Calculated properties

formula; space group; system; method; remark; result
germanium (100) surface in the 2×1 reconstruction with one hydrogen atom bonded to each dimer atom; -; "C atom (in CH3; bonded to 3 H, and to Ge of the surface) of reacted GaMe3 (split into C2H6Ga (on Ge) and CH3 (on Ge)), coverage 0.78 per nm²"; HSE06 ΔSCF on r2SCAN+rVV10 geometries; "its lab check passed, but had no case like this; other products may be lower"; C 1s binding energy (referenced to the vacuum level of the adsorbate-free surface, calibrated to one measured line) 289.04 eV
hydrolytic cleavage of the B–N bond of the BN cluster B(NH2)2-NHB(NH2)2 in aqueous solution; -; 3 further explicit waters, in pure water, associative path; r2SCAN-D4/SMD//B3LYP-D4; "this method missed its lab check; in ωB97M-V/SMD it lies below a neighboring minimum, so is no barrier from that side"; "G_rel of the 2nd TS (H transfer, 25 °C, reference: reactants at infinite separation) 27.8 kJ/mol; Gibbs free energy change at 25 °C from the isolated reactants to the third transition state (transfer of hydrogen) 29.2 kJ/mol"
N(CH3)2-elimination step of adsorbed Mo((CH3)3CN)2(N(CH3)2)2 on Mo(321) at an H areal density of 7.8 nm⁻², yielding Mo((CH3)3CN)2(N(CH3)2)* and N(CH3)2*; -; 1.67 nm² cell; RPBE//rev-vdW-DF2; "the barrier may be far too high, as the path may not begin at the reactant's lowest pose; the saddle has no imaginary mode on a rigid slab; the reactant is unbound in this method, so this means little"; E_a from the adsorbed reactant 0.75 eV
hydroxylated α-quartz SiO2(0001) surface with a geminal silanol density of 9.7 OH/nm²; -; etch step (*O)2SiF2 + HF(g) → (*O)SiF3 + *OH (HF breaking the Si-O back bond, with a neighbouring group of the surface as the proton's relay), 1.44 nm² cell; r2SCAN+rVV10; not checked against measurements; adsorption energy of the reactant in the initial state, negative when bound -0.70 eV
β-Si3N4(0001) with NH2 and NH coverages of 6.0 and 6.0 nm⁻²; -; band of the Si-N stretch of NH2 bonded to Si (2 modes per cell) at the reacting site before the step N-H* + SiMe2(NMe2)2 → N-SiMe2(NMe2)* + HNMe2, 1.5 nm² cell; PBEsol; -; d_avg of the bonds involved in the stretching mode 1.732 Å
amorphous oxide with a metal composition of In:Ga:Zn = 10:1:1; -; "In atom (bonded to 5 O; 2.64 Å from the defect) at interstitial H (charge -1; as a hydroxyl; nearest metals In at 2.6 Å, In at 2.6 Å, In at 2.8 Å, In at 2.9 Å and Zn at 2.9 Å)"; LAK on r2SCAN geometries; "such values missed their lab check, which had only other elements; a learned potential made the glass; metals trap two of the electrons, and in HSE06 such forms are almost never as stable as charge +1; includes a lasting rearrangement of the glass"; ¹¹⁵In C_Q 231 MHz
Nb2N; P-31m; Pd migration by the vacancy mechanism, on Nb's site, paired with a vacancy of Nb, rich limits set by the pure elements or spontaneous vacancies, ignoring other compounds; r2SCAN; "this method missed its lab check; diffusion in real samples may be far faster"; "diffusion activation energy at the equilibrium vacancy concentration under Nb-rich conditions 5.81 eV; diffusion activation energy at the equilibrium vacancy concentration under N-rich conditions 4.24 eV"
gas-phase silylation reaction ZrF4 + Si2Cl6 → Zr(SiCl3)F3 + SiCl3F; -; -; r2SCAN-D4 on a saddle from the learned potential OrbMol-v2; "not checked against measurements; DFT didn't confirm this saddle"; saddle-point electronic energy on the singlet PES relative to the reactant asymptote 144.7 kJ/mol
gaseous SbH(tBu)2; -; name: bis(tert-butyl)hydridoantimony; binary-encounter-Bethe (BEB) theory on G0W0 levels//ωB97X-D3(BJ); not checked against measurements; "total ionisation cross section σ_ion for 10 eV electrons 0.645 Å²; total ionisation cross section σ_ion for 12 eV electrons 1.80 Å²; total ionisation cross section σ_ion for 15 eV electrons 5.01 Å²; total ionisation cross section σ_ion for 20 eV electrons 12.0 Å²; total ionisation cross section σ_ion for 30 eV electrons 21.5 Å²; total ionisation cross section σ_ion for 50 eV electrons 28.5 Å²"
hydroxyl-covered α-Al2O3(1-102) with terminal OH at 4.1/nm² and bridge-bonded OH at 4.1/nm²; -; "band of the O-H stretch of hydrogen-bonded OH bonded to three Al (the higher in wavenumber of 2 such; one mode per cell) at the reacting site after the step O-H* + HfCl4 → O-HfCl3* + HCl, 1.2 nm² cell"; r2SCAN+rVV10; the product may have lower forms; "d_avg of the bonds involved in the stretching mode 1.018 Å; Cartesian harmonic force constant k coupling the two atoms along their bond 27.2 eV/Å²; d(H···O) 1.61 Å"
Ta(NtBu)(NEt2)3 adsorbed on bare In0.5Ga0.5As(110); -; coverage 0.51 per nm², intact; HSE06-D3//r2SCAN+rVV10; "the same calculation in r2SCAN+rVV10 missed its lab check; the alloy is an ordered stand-in"; adsorption energy, negative when adsorption is favourable -1.82 eV
reaction Ru(Me-amd)* → Ru(CH3NC(CH3)NCH2)* + H* on Al/Ru-terminated RuAl(110); -; Me-amd: N,N'-dimethylacetamidinate; rev-vdW-DF2; this method missed its lab check; E_a from the adsorbed reactant 0.49 eV